[HSE06 ΔSCF] SiO2 on relaxed Si0.75Ge0.25(001), Ge atom (bonded to 2 Si at 2.40 to 2.45 Å and 1 Ge at 2.48 Å; 0.0 Å from the defect's centre; 1.0 Å into the Si0.75Ge0.25 from the interface) at a Ge dangling bond (backed by two Si and one Ge) (charge -1; 1.0 Å into the Si0.75Ge0.25 from the interface) in a stack (remark: atoms' shifts narrowly missed their lab check; one small model of the interface; the alloy is an ordered stand-in): E_B(Ge 2p) − ⟨E_B⟩(Ge 2p inside defect-free Si0.75Ge0.25) = -1.52 eV